- Ag1 Au1 Br2 in #72: vdW-DF-cx net moment 0.00 μB/atom